DFT results

1. Ag2CuSn (Pmn2_1), (100) slab, 9.2 Å thick film: DFT (LDA) density of states within about 0.2 eV of the Fermi level 0.263 states/eV per atom